DFT results

formula & space group & case & functional & remark & electron effective mass m* [m_e] \\
\hline
C26H18Se2 & P-1 & - & HSE06+D3 & doubtful & 7.05 \\
CHCl$_3$ & P6$_3$ & at 3 GPa & HSE06+D3 & - & 1.30 \\
As$_2$Br$_2$SSe & Pm & - & r²SCAN+D3(BJ) & - & 0.43 \\
Mg$_5$Se$_4$Te & Immm & - & r2SCAN meta-GGA & doubtful & 0.30 \\
BaCaHN & P6$_3$mc & +1.2% uniaxial strain along [0001] & vdW-DF-cx & - & 3.09 \\
AgCs$_3$K$_2$Sb$_2$ & R$\bar{3}$m & -3.6% biaxial strain in the (10-10) plane & DFT (PBEsol) & - & 0.20 \\
AgAl$_2$CuS$_4$ & I$\bar{4}$2m & +1.5% biaxial strain in the (001) plane, other dimensions held & r2SCAN meta-GGA & - & 0.24 \\
CuGaTi2O6 & R3 & -1.2% biaxial strain in the (10-10) plane & mBJ & doubtful & 3.93 \\
TiMnIrGe & F-43m & - & MS2 & - & 0.55 \\
Mg$_2$PbS$_3$ & P3m1 & - & DFT (PBEsol) & - & 0.67 \\
orthorhombic SeSn & Pnma & - & r²SCAN+rVV10 & - & 0.22 \\
Zn5S4Te & I-4 & - & r2SCAN meta-GGA & - & 0.17 \\
MgPbS$_2$ & P3m1 & at 2 GPa & AM05 & - & 0.47 \\
SSe$_5$Sn$_2$Ti & P3m1 & on the lattice of HfSn2SSe5 & rev-vdW-DF2 & doubtful: the gap is so narrow that the bands may be inverted & 0.54 \\
CuLu$_3$O$_6$ & P$\bar{1}$ & - & DFT (PBEsol) & - & 1.77 \\
Cl$_6$CsV & F$\bar{4}$3m & - & MS-B86bl & doubtful & 6.12 \\
Ag$_2$F$_8$U & I4/mmm & - & HSE06 hybrid DFT & doubtful & 5.21 \\
Cd$_2$Hg$_2$MgSe$_5$ & C2 & - & r2SCAN meta-GGA & - & 0.07 \\
Cs4HfO4 & C2/m & - & r2SCAN meta-GGA & - & 0.97 \\
C$_4$H$_{10}$Se & P2$_1$ & at 2 GPa & HSE06+D3(BJ) & doubtful: the cell isn't fully relaxed & 0.92 \\
C$_5$H$_3$I$_2$N & Fmm2 & - & r²SCAN+D3(BJ) & - & 0.87 \\
Al$_3$Cu$_3$S$_5$Se & P31m & on the lattice of Sc3Cu3SeS5 & HSE06 hybrid DFT & - & 0.37 \\
Ge$_4$S$_3$SnTe$_2$ & R3m & +2.4% biaxial strain in the (0001) plane, other dimensions held & r2SCAN meta-GGA & - & 0.27 \\
C11H24Cl6Al2Te2 & P-1 & - & mBEEF & doubtful & 5.15 \\